Calculated properties

We ran r2SCAN meta-GGA on CaMnGe (calcium manganese germanide) (P4/nmm) and found that its ΔH_f is -0.6 eV/atom.

We ran r2SCAN meta-GGA on ZrNbC2 (zirconium niobium carbide) (P-3m1) and found that its density is 7.13 g/cm3, its decomposition energy (negative if stable) is 27 meV per atom, its cohesive energy is 7.66 eV/atom and its total DOS at the Fermi energy is 0.23 per eV per atom.

We ran PBEsol with Hubbard-I f levels on Tm2BeB3C2 (Pmc2_1) and found that its calculated energy gap within Hubbard-I (either gapless or with a 4f level as a gap edge) is 0.00 eV.

We ran r2SCAN meta-GGA on CaNi5O10 (calcium nickel oxide) (C2/m) and found that its calculated bandgap energy is 0.4 eV.

We ran r2SCAN meta-GGA on intermetallic Ti2Re (I4/mmm) and found that its modulus of rigidity is 71 GPa and its elastic modulus is 187 GPa.

We ran HSE06 hybrid DFT on Li2TiS3 (lithium titanium sulfide) (P-1) and found that its calculated smallest direct band-gap energy E_g,dir is 1.79 eV.

When Cu2CdSnTe4 (I-42m) is calculated with HSE06+D3, the ΔH_f is -0.2 eV/atom.

When K2Mn4FeAlO12 (C2/m) is calculated with r2SCAN+U, the ΔH_f is -2.1 eV/atom.

When ZnTiN2 (Pna21) is calculated with r2SCAN meta-GGA, the hydrostatic charge constant (d_h) is 1.3 pC/N, the minimum principal strain per unit electric field along the polar axis is -3.1 pC/N, the maximum shear-mode piezoelectric charge coefficient is 7.7 pC/N, the max. thickness-shear k² is 2.5 % and the sensor FOM (clamped thin film) is 5.2 GV/m.

When B2 CuBe is calculated with revTPSS, the ΔH_f is -0.1 eV/atom.

When FeRh3O6 (R3) is calculated with r2SCAN+U, with PBEsol+U's ε∞, the total (electronic + ionic) dielectric constant is 23.

We ran r2SCAN+rVV10 on Li2BaGeSe4 (I-42m) and found that its modulus of rigidity is 20 GPa and its elastic modulus is 51 GPa.

We ran AMSET without the carriers' screening of phonons (r2SCAN's bands fitted to HSE06's, with spin-orbit coupling) on CaAl2Si2-type BaMg2As2 (P-3m1) (temperature: 300, bands: hse06, carriers: holes, doping: 19) and found that its p-type Seebeck coefficient S (10¹⁹ cm⁻³, 300 K, AMSET) is 271 μV K⁻¹, its AMSET power factor S²σ at optimal hole doping at 300 K is 5.6 μW/(cm K²), its doping-optimised p-type AMSET power factor along the most favourable axis at 300 K is 5.9 μW/(cm K²), its thermoelectric power factor (PF) anisotropy ratio, best/worst axis, with hole doping optimized for the best axis (AMSET, T = 300 K) is 1.2 and its figure of merit zT at 300 K and optimal hole doping, using an assumed value of κ_l is 0.14.

When Ba2TaO4 (Pnma) is calculated with r2SCAN meta-GGA (remark: only rough, in a semimetal), the median-to-maximum ratio of the plasma frequencies along the three principal axes is 0.88.

We ran r2SCAN meta-GGA on K3MgTiBr9 (potassium magnesium titanium bromide) (P6_3) and found that its calculated Kane energy parameter of the lowest vertical band-to-band transition is 0.01 eV.

We ran Boltzmann equation in r2SCAN on monoclinic InNbO4 (temperature: 300) and found that its lattice thermal conductivity (κ_xx + κ_yy + κ_zz)/3 at 300 K in r2SCAN is 9.6 W m⁻¹ K⁻¹, its worst-direction phonon thermal conductivity k_ph at 300 K (Boltzmann transport, r2SCAN) is 6.67 W m⁻¹ K⁻¹, its κ_ph anisotropy ratio (max/min, 300 K, r2SCAN-BTE) is 1.83, its ⟨Γ/ω⟩ (phonon BTE, r2SCAN, 300 K) is 1.73 % and its off-diagonal share of the lattice thermal conductivity at 300 K from r2SCAN Boltzmann transport is 4.07 %.

When Cr2O5 (chromium oxide) (C2/c) is calculated with HSE06 hybrid DFT, the calculated smallest direct band-gap energy E_g,dir is 0.14 eV.

We ran r2SCAN meta-GGA on a (0001) slab of MgAl4Ti5N10 (magnesium aluminum titanium nitride) (P3m1) and found that its surface energy σ is 2.2 J/m^2.

We ran r2SCAN+rVV10 on ordered MgIn0.25Ga0.75SbSe(11-20) surface (P3m1) and found that its surface energy σ is 0.6 J/m^2.

We ran r2SCAN meta-GGA on rock-salt CdTe (no spin) and found that its calculated bandgap energy is 0.0 eV. Experimentally, CdTe (phase not stated) has a band gap of 1.5 eV (bulk crystal).

We ran HSE06 hybrid DFT on SrZn2TiTaN5 (Cc) and found that its calculated bandgap energy is 3.7 eV.

When intermetallic Pd2CuZn2Al (Pmc2_1) is calculated with r2SCAN, from the Fermi surface, the mean free-carrier plasma frequency ω_pl is 7.01 eV.

When beta-ZrNBr is calculated with r2SCAN meta-GGA, the ΔH_f is -1.9 eV/atom.

When GaAlSiO4 (Pna2_1) is calculated with r2SCAN meta-GGA, the net magnetization is 0.0 μ_B/atom.